DFT results

crystal & functional & remark & 0 K thermochemical limit for the reaction [eV] \\
\hline
dissociative attachment process e + GeH3(OH) → H⁻ + GeH2(OH) in the gas phase & CCSD(T)//ωB97X-D3(BJ) & not checked against measurements & 2.84 \\
gas-phase ion-pair formation e⁻ + IrCp(CO)(OH2) → IrCp(CO)⁻ + H2O⁺ + e⁻ & r2SCAN-D4//ωB97X-D3(BJ) & not checked against measurements & 11.51 \\
gas-phase ion-pair formation e⁻ + Si(CH2SiMe3)F3 → SiF3⁻ + CH2SiMe3⁺ (rearranged) + e⁻ & PBE0-D3(BJ)//ωB97X-D3(BJ) & not checked against measurements & 8.38 \\
gas-phase dissociative ionization e⁻ + Ga(OEt)3 → Ga(OEt)2 + OEt⁺ (rearranged) + 2 e⁻ & B2GP-PLYP-D3(BJ)//ωB97X-D3(BJ) & not checked against measurements & 10.11 \\